According to r2SCAN+rVV10, a BiSbS3(101) slab (Pnma) (top layer S, then S, from the bulk band edges) has an electron affinity χ of 4.9 eV.